| formula | system | theory | remark | log10 of the reaction probability per collision from the gas (300 °C, if the layer doesn't block it) |
|---|---|---|---|---|
| reaction Al(CH3)3* → Al(CH3)2* + CH3* on Ru(10-15) precovered with 2.4 Me-amd per nm² | 1.69 nm² cell, Me-amd: N,N'-dimethylacetamidinate | harmonic transition-state theory on RPBE//rev-vdW-DF2 | the barrier may be far too high, as the path may not begin at the reactant's lowest pose; any barrier to entering the layer is left out; may be too fast, as any rise to the separated fragments isn't counted | -19.7 |
| the reaction BH3* → BH2* + H* on Mo(321) precovered with 7.2 Br per nm² | 1.11 nm² cell | harmonic transition-state theory on r2SCAN+rVV10//rev-vdW-DF2 | the same calculation in rev-vdW-DF2 missed its lab check on clean surfaces' barriers; any barrier to entering the layer is left out | 0.0 |
| the reaction (CH3)2NNH2* → N(CH3)2* + NH2* on Rh(111) precovered with 3.0 CH2CHCH2 per nm² | 1.01 nm² cell | harmonic transition-state theory on rev-vdW-DF2 | this method missed its lab check on clean surfaces' barriers; any barrier to entering the layer is left out; may be too fast, as any rise to the separated fragments isn't counted | -0.3 |
| N2H4* → NH2NH* + H* on Ir(211) precovered with 1.8 CH2CHCH2/nm² | 1.09 nm² cell | harmonic transition-state theory on r2SCAN+rVV10//rev-vdW-DF2 | the same calculation in rev-vdW-DF2 missed its lab check on clean surfaces' barriers; any barrier to entering the layer is left out | 0.0 |